Simulation summary

formula & space group & theory & remark & enthalpy of mixing ΔH_mix from the Imm2 end members GaAl2NAs2 and GaAl2PAs2 [meV per atom] \\
\hline
Ga2Al4PNAs4 & Cm, No. 8 & HSE06 & doubtful: it includes the strain energy of another functional's geometry & 23.19 \\